[r2SCAN meta-GGA] F6 In1 Tl1 (R-3), at the lattice parameters of BiInF6: bulk modulus B_0 = 11 GPa
[PET-MAD-S 1.6 (machine-learned potential)] ordered PbSr0.5Ca0.5Se2 (P2/m): bulk modulus B_0 = 48 GPa
[MACE-MPA-0 (machine-learned potential)] Sc3Ir2Cd3 (P-62m): bulk modulus B_0 = 93 GPa
[PET-OMat-S (machine-learned potential)] Rh7Li (Fm-3m): bulk modulus B_0 = 211 GPa